Computed values

HI adsorbed on bare anatase TiO2(101), coverage 0.86 per nm², intact | r2SCAN+rVV10 (remark: at best metastable, as a reacted form is lower in r2SCAN+rVV10) | shortest I(adsorbate)-Ti(surface) bond length: 3.21 Å | smallest H-acceptor separation among adsorbate-donated I-H···O hydrogen bonds: 1.79 Å | largest Δd(I-H) on adsorption: 0.050 Å